## rhombohedral lanthanum aluminate, point defect Ge(Al), in the q = +1 charge state
r2SCAN results
remark: such values missed their lab check, which had only other elements
initial-state La 3d core-level binding-energy shift relative to the perfect crystal, averaged over 8 atoms 3.3 Å from the defect center: 0.13 eV
initial-state Al 2p core-level binding-energy shift relative to the perfect crystal, averaged over 3 atoms 3.8 Å from the defect center: 0.20 eV

## hexagonal La2O3 (space group P-3m1), interstitial H next to interstitial H, charge +2, on the O site with 4 La at 2.37 to 2.45 Å
r2SCAN results
remark: such values missed their lab check, which had only other elements
defect-induced change in the 3d binding energy of one lanthanum atom 2.1 Å from the center of the defect (initial-state model, relative to the perfect crystal): 0.18 eV
La 3d binding energy shift from the defect-free crystal in the initial-state approximation, for one atom 2.7 Å from the defect centre (lower value of 2 site types at this distance): 0.23 eV
lanthanum 3d initial-state chemical shift in binding energy, referenced to the perfect lattice and averaged over the 2 atoms in the higher-valued of 2 distinct sets lying 2.7 Å from the centre of the defect: 0.42 eV
defect-induced change in the 3d binding energy of one lanthanum atom 3.9 Å from the center of the defect (initial-state model, relative to the perfect crystal): 0.22 eV